Computed values

vdW-DF-cx run on Y2TaMoCSi2 (space group Cm), on the lattice of Y2CrMoCSi2 finished: electronic density of states near the Fermi level (within about 0.2 eV) = 0.427 states/eV per atom